Calculated properties

We ran GGA-PBEsol on ScHf2B6 (P6/mmm) (remark: without LO-TO splitting) and found that its highest Γ-point phonon frequency is 834 cm-1.